Computed values

According to DFT-HSE06, a Co atom occupying a Rh lattice site in RhCu2 [P-3m1] (substitution level 1/9) has a ΔE_sub of -0.51 eV.
According to HSEsol, the (100) Tl2HSBr surface [P21/m] (film thickness 18.0 Å) has a computed band gap of 2.48 eV.
According to MS-PBEl, ordered Ba0.75Ca0.25RuO3 [Amm2] has a computed band gap of 0.00 eV.
According to r²SCAN+rVV10, MnAlTe4 [P2/m] has an average layer spacing d_avg of 6.031 Å.
At the DFT-r2SCAN level, Y2Ni3 [Cmce] shows a unit-cell parameter a of 5.082 Å, a lattice constant b of 9.069 Å, a lattice parameter c of 7.508 Å, a mass density of 6.794 g/cm3, a ⟨d_NN⟩ of 2.581 Å and a minimum distance between any two atoms of 2.417 Å.
According to DFT (LDA), a neutral Te-on-Zn antisite (site 1 of 3) in Cd3Zn3S4Te2 [Cm] (36-atom supercell, elemental reference states) (remark: doubtful: it includes the strain energy of another functional's geometry) has a formation energy E_f of 2.14 eV.
At the rMS-RPBEl level, a Sb atom occupying a Sn lattice site in ZnIn2SnO6 [R3] (substitution level 1/7) (remark: doubtful: it includes the strain energy of another functional's geometry) shows a ΔE_sub of 0.91 eV.
At the rMS-RPBEl level, the (100) PdFeOTe surface [P4/nmm] (film thickness 7.7 Å) shows a work function Φ of 4.46 eV.